Ca on Al's site in Al [Fm-3m] was studied in r2SCAN + defect scattering theory, where its specific residual resistivity (dilute limit) equals 2.99 μΩ cm per at.%.